non-crystalline InGaZnO₄, In atom (bonded to 4 O; 3.51 Å from the defect) at interstitial H (charge -1; as H on metal; nearest metals In at 1.7 Å, Ga at 1.9 Å, Ga at 2.9 Å, In at 3.4 Å and In at 3.5 Å) | DFT (r2SCAN) (remark: not checked against measurements; a learned potential made the glass; usually not the lowest form at this charge; without the cell's charged background, about 0.2 eV higher per unit of positive charge; with the core hole its sign may differ) | initial-state ΔBE(In 1s) vs. the In mean in the defect-free film 0.08 eV | initial-state indium 1s core-electron binding energy minus that of the same atom without the defect -0.01 eV
amorphous InGaZnO_x (In/Ga/Zn molar ratio 10/1/1), In atom (bonded to 6 O; to 5 O without the defect; 3.09 Å from the defect) at interstitial H (charge -1; as a hydroxyl; nearest metals Ga at 2.4 Å, In at 2.4 Å, Zn at 2.6 Å, In at 2.8 Å and In at 3.1 Å) | DFT (r2SCAN) (remark: not checked against measurements; a learned potential made the glass; metals trap two of the electrons, and in HSE06 such forms are almost never as stable as charge +1; includes a lasting rearrangement of the glass; without the cell's charged background, about 0.2 eV higher per unit of positive charge; with the core hole its sign may differ) | initial-state ΔBE(In 1s) vs. the In mean in the defect-free film -0.11 eV | initial-state indium 1s core-electron binding energy minus that of the same atom without the defect -0.06 eV
amorphous InGaZnO_x (In/Ga/Zn molar ratio 5/1/3), In atom (bonded to 5 O; 2.89 Å from the defect) at interstitial H (charge +1; as a hydroxyl; nearest metals Zn at 2.4 Å, In at 2.7 Å, In at 2.9 Å, In at 2.9 Å and In at 2.9 Å) | DFT (r2SCAN) (remark: not checked against measurements; a learned potential made the glass; includes a lasting rearrangement of the glass; without the cell's charged background, about 0.2 eV higher per unit of positive charge; with the core hole its sign may differ) | initial-state ΔBE(In 1s) vs. the In mean in the defect-free film -0.25 eV | initial-state indium 1s core-electron binding energy minus that of the same atom without the defect -0.14 eV
amorphous In-Ga-Zn oxide (In:Ga:Zn = 2:2:1), In atom (bonded to 6 O; to 5 O without the defect; 2.57 Å from the defect) at interstitial H (charge -1; as a hydroxyl; nearest metals Ga at 2.4 Å, In at 2.6 Å, In at 2.7 Å, In at 3.2 Å and In at 3.2 Å) | DFT (r2SCAN) (remark: not checked against measurements; a learned potential made the glass; metals trap two of the electrons, and in HSE06 such forms are almost never as stable as charge +1; includes a lasting rearrangement of the glass; without the cell's charged background, about 0.2 eV higher per unit of positive charge; with the core hole its sign may differ) | initial-state ΔBE(In 1s) vs. the In mean in the defect-free film 0.52 eV | initial-state indium 1s core-electron binding energy minus that of the same atom without the defect 0.19 eV
amorphous In-Ga-Zn oxide (In:Ga:Zn = 4:2:3), In atom (bonded to 5 O; to 6 O without the defect; 2.41 Å from the defect) at an O vacancy (charge +2; the missing O was bonded to 2 In, 1 Ga and 1 Zn; nearest metals Zn at 2.0 Å, In at 2.3 Å, In at 2.4 Å, Ga at 2.5 Å and Ga at 2.7 Å) | DFT (r2SCAN) (remark: not checked against measurements; a learned potential made the glass; without the cell's charged background, about 0.2 eV higher per unit of positive charge; with the core hole its sign may differ) | initial-state ΔBE(In 1s) vs. the In mean in the defect-free film 0.05 eV | initial-state indium 1s core-electron binding energy minus that of the same atom without the defect 0.12 eV
amorphous In-Ga oxide (In:Ga = 3:1), In atom (bonded to 5 O; 3.19 Å from the defect) at an O vacancy (charge +2; the missing O was bonded to 4 In; nearest metals In at 2.3 Å, In at 2.3 Å, In at 2.5 Å, In at 3.0 Å and In at 3.2 Å) | DFT (r2SCAN) (remark: not checked against measurements; a learned potential made the glass; includes a lasting rearrangement of the glass; without the cell's charged background, about 0.2 eV higher per unit of positive charge; with the core hole its sign may differ) | initial-state ΔBE(In 1s) vs. the In mean in the defect-free film 0.21 eV | initial-state indium 1s core-electron binding energy minus that of the same atom without the defect 0.12 eV
amorphous InGaZnO_x (In/Ga/Zn molar ratio 2/3/1), In atom (bonded to 5 O; 2.76 Å from the defect) at interstitial H (charge -1; as a hydroxyl; nearest metals Ga at 2.5 Å, Ga at 2.7 Å, In at 2.8 Å, In at 3.0 Å and Ga at 3.2 Å) | DFT (r2SCAN) (remark: not checked against measurements; a learned potential made the glass; it may ionize in a larger cell; metals trap two of the electrons, and in HSE06 such forms are almost never as stable as charge +1; without the cell's charged background, about 0.2 eV higher per unit of positive charge; with the core hole its sign may differ) | initial-state ΔBE(In 1s) vs. the In mean in the defect-free film -0.30 eV | initial-state indium 1s core-electron binding energy minus that of the same atom without the defect -0.44 eV
amorphous InGaZnO_x (In/Ga/Zn molar ratio 4/1/1), In atom (bonded to 5 O; to 6 O without the defect; 2.81 Å from the defect) at interstitial H (charge +1; as a hydroxyl; nearest metals In at 2.4 Å, In at 2.8 Å, In at 2.8 Å, In at 2.9 Å and Ga at 3.0 Å) | DFT (r2SCAN) (remark: not checked against measurements; a learned potential made the glass; without the cell's charged background, about 0.2 eV higher per unit of positive charge; with the core hole its sign may differ) | initial-state ΔBE(In 1s) vs. the In mean in the defect-free film -0.04 eV | initial-state indium 1s core-electron binding energy minus that of the same atom without the defect 0.39 eV
amorphous oxide of In and Zn in the atomic ratio 1:1, In atom (neighbours O at 2.02, 2.12, 2.13, 2.17 and 2.23 Å; nearest metal In at 3.22 Å; 2.8 Å from the defect) at interstitial H (charge +1; as a hydroxyl; nearest metals In at 2.6 Å, In at 2.6 Å, In at 2.7 Å, In at 2.8 Å and In at 2.8 Å) | DFT (r2SCAN) (remark: not checked against measurements; a learned potential made the glass; includes a lasting rearrangement of the glass; without the cell's charged background, about 0.2 eV higher per unit of positive charge; with the core hole its sign may differ) | initial-state ΔBE(In 1s) vs. the In mean in the defect-free film 0.18 eV | initial-state indium 1s core-electron binding energy minus that of the same atom without the defect -0.38 eV
non-crystalline In₂O₃, In atom (bonded to 5 O; 3.93 Å from the defect) at interstitial H (charge +1; as a hydroxyl; nearest metals In at 2.4 Å, In at 2.4 Å, In at 2.8 Å, In at 2.9 Å and In at 3.3 Å) | DFT (r2SCAN) (remark: not checked against measurements; a learned potential made the glass; without the cell's charged background, about 0.2 eV higher per unit of positive charge; with the core hole its sign may differ) | initial-state ΔBE(In 1s) vs. the In mean in the defect-free film 0.14 eV | initial-state indium 1s core-electron binding energy minus that of the same atom without the defect 0.08 eV
amorphous oxide of In and Zn in the atomic ratio 1:3, In atom (bonded to 6 O; to 5 O without the defect; 3.05 Å from the defect) at an O vacancy holding one H (charge -1; as H on metal; the missing O was bonded to 3 In and 1 Zn; nearest metals In at 1.7 Å, Zn at 2.0 Å, Zn at 2.2 Å, Zn at 2.7 Å and Zn at 3.0 Å) | DFT (r2SCAN) (remark: not checked against measurements; a learned potential made the glass; it may ionize in a larger cell; metals trap two of the electrons, and in HSE06 such forms are almost never as stable as charge +1; without the cell's charged background, about 0.2 eV higher per unit of positive charge; with the core hole its sign may differ) | initial-state ΔBE(In 1s) vs. the In mean in the defect-free film 0.26 eV | initial-state indium 1s core-electron binding energy minus that of the same atom without the defect -0.06 eV
amorphous InGaZnO_x (In/Ga/Zn molar ratio 2/1/1), In atom (bonded to 4 O and 2 H; to 6 O without the defect; 2.07 Å from the defect) at an O vacancy holding two H (charge 0; as two H on metals; the missing O was bonded to 2 In and 2 Zn; nearest metals Zn at 2.0 Å, In at 2.1 Å, In at 2.2 Å, Zn at 2.5 Å and Zn at 3.4 Å) | DFT (r2SCAN) (remark: not checked against measurements; a learned potential made the glass; with the core hole its sign may differ) | initial-state ΔBE(In 1s) vs. the In mean in the defect-free film 0.82 eV | initial-state indium 1s core-electron binding energy minus that of the same atom without the defect 0.77 eV
amorphous InGaZnO_x (In/Ga/Zn molar ratio 2/1/2), In atom (bonded to 6 O; 3.39 Å from the defect) at an O vacancy (charge 0; the missing O was bonded to 1 In, 1 Ga and 1 Zn; nearest metals Zn at 1.7 Å, In at 1.8 Å, Ga at 2.4 Å, Zn at 2.9 Å and In at 3.2 Å) | DFT (r2SCAN) (remark: not checked against measurements; a learned potential made the glass; with the core hole its sign may differ) | initial-state ΔBE(In 1s) vs. the In mean in the defect-free film 0.13 eV | initial-state indium 1s core-electron binding energy minus that of the same atom without the defect 0.08 eV
amorphous InGaZnO_x (In/Ga/Zn molar ratio 2/1/3), In atom (bonded to 6 O; 2.54 Å from the defect) at interstitial H (charge -1; as a hydroxyl; nearest metals Ga at 2.4 Å, Zn at 2.5 Å, Zn at 2.5 Å, In at 2.5 Å and Zn at 2.6 Å) | DFT (r2SCAN) (remark: not checked against measurements; a learned potential made the glass; it may ionize in a larger cell; metals trap two of the electrons, and in HSE06 such forms are almost never as stable as charge +1; includes a lasting rearrangement of the glass; without the cell's charged background, about 0.2 eV higher per unit of positive charge; with the core hole its sign may differ) | initial-state ΔBE(In 1s) vs. the In mean in the defect-free film -0.19 eV | initial-state indium 1s core-electron binding energy minus that of the same atom without the defect -0.20 eV
amorphous InGaZnO_x (In/Ga/Zn molar ratio 3/1/2), In atom (with a share of the trapped electrons; neighbours O at 2.12, 2.15, 2.27 and 2.39 Å; nearest metal In at 2.96 Å; 1.67 Å from the defect) at an O vacancy (charge 0; the missing O was bonded to 2 In and 1 Ga; nearest metals In at 1.7 Å, In at 1.9 Å, Ga at 2.3 Å, In at 3.3 Å and In at 3.7 Å) | DFT (r2SCAN) (remark: not checked against measurements; a learned potential made the glass; it may ionize in a larger cell; with the core hole its sign may differ) | initial-state ΔBE(In 1s) vs. the In mean in the defect-free film -0.01 eV | initial-state indium 1s core-electron binding energy minus that of the same atom without the defect 0.23 eV
amorphous oxide of In and Zn in the atomic ratio 2:1, In atom (bonded to 6 O; 2.57 Å from the defect) at interstitial H (charge +1; as a hydroxyl; nearest metals Zn at 2.3 Å, In at 2.6 Å, In at 2.6 Å, Zn at 2.6 Å and In at 2.9 Å) | DFT (r2SCAN) (remark: not checked against measurements; a learned potential made the glass; without the cell's charged background, about 0.2 eV higher per unit of positive charge; with the core hole its sign may differ) | initial-state ΔBE(In 1s) vs. the In mean in the defect-free film 0.38 eV | initial-state indium 1s core-electron binding energy minus that of the same atom without the defect 0.19 eV